Calculated properties

- BiO(NO3) (space group Pcca): r2SCAN+rVV10 ΔE<sub>hull</sub> 0.0 meV/atom, cohesive energy 3.94 eV atom⁻¹, crystallographic density D<sub>x</sub> 6.50 g/cm³, formation energy per atom including spin-orbit coupling -0.731 eV atom⁻¹; vs experiment: BiO(NO3) (phase not stated): density 4.93 g/cm³ (298 K)
- rhombohedral CdRb<sub>2</sub>P<sub>2</sub>O<sub>6</sub> (space group R-3m): r2SCAN ΔE<sub>hull</sub> 34 meV/atom, cohesive energy 4.59 eV atom⁻¹, crystallographic density D<sub>x</sub> 4.40 g/cm³